Calculations on diffusion of the pair of substitutional P and a vacancy on Ni sites along the Σ7 (321)[-111] symmetric tilt grain boundary in CsCl-type NiAl with DFT (r2SCAN) (remark: not checked against measurements) yield a [1̄11] migration barrier of 1.90 eV and a [14̄5] migration barrier of 1.90 eV.

Calculations on vacancy-assisted rhodium migration in Ti₂N (P4₂/mnm) (Ti-site substitutional–vacancy pair, vacancy also on the Ti site) with DFT (r2SCAN) (remark: not checked against measurements; activation energies built on it missed their lab check) yield a barrier to long-range 3D migration of 2.33 eV and an energy of the highest solute–vacancy exchange transition state above the lowest-energy solute–vacancy pair of 2.04 eV.

With DFT (r2SCAN), we obtain for diffusion of the Ni self-interstitial along the coincidence interface of NiAl(110) with N-terminated wurtzite AlN(000-1) (8:11 surface unit cells, twist angle 12.4°, in-plane strain in AlN of 3.7% and -2.7%) (remark: this method missed its lab check; an idealized interface; may depend on the cell's width) a [11̄0] migration barrier of 1.37 eV.

With DFT (r2SCAN), we obtain for diffusion of the interstitial N in bulk Al3Sc (remark: this method missed its lab check) a barrier to migration of 1.06 eV.